DFT results

Crystal & Case & Theory & Remark & ¹¹⁵In NQCC (C_Q) [MHz] \\
\hline
a-InZnO (In:Zn = 2:1) & In atom (bonded to 5 O; 3.43 Å from the defect) at interstitial H (charge +1; as a hydroxyl; nearest metals Zn at 2.4 Å, Zn at 2.6 Å, In at 2.7 Å, In at 2.9 Å and In at 2.9 Å) & HSE06 on r2SCAN geometries & such values missed their lab check, which had only other elements; a learned potential made the glass & 168 \\